First-principles data

At the optB88-vdW level, ScHfAu4 (010) (C2/m, No. 12) (thickness t = 5.3 Å) (remark: doubtful: it includes the strain energy of another functional's geometry) shows a surface energy γ of 1.97 J/m².
At the DFT-r2SCAN level, a neutral Al-on-Hf antisite in Al4HfZr2C6 (R-3m) (52-atom cell) shows an avg. 1NN radial relaxation around the defect (+ outward, − inward) of -0.009 Å and a largest atomic shift in the host crystal of 0.034 Å.
At the OFR2 level, Ir3Ni4 (I4/mmm, No. 139) shows a mean density of states in a window of roughly ±0.4 eV centred on EF of 1.517 states/eV per atom.
According to DFT-PBEsol, a two-dimensional crystal of AgCoCl3 has a maximum atom-resolved spin moment of 2.363 μ_B.